Computed values

Formula & Space group & System & Theory & Remark & Result \\
\hline
LiFeF4 & Cmmm & - & GGA-PBEsol & not the ground state & calculated band gap E$_{g}$ 0.63 eV \\
ordered ZnS$_{0.75}$Se$_{0.25}$ & Pm & substitutional Ga impurity at the Zn site (site 3 of 4), x_Ga = 6.25% & WC & - & calculated largest energy gap near the Fermi level 1.456 eV; calculated HOMO-LUMO energy gap ΔE$_{HL}$ 0.000 eV \\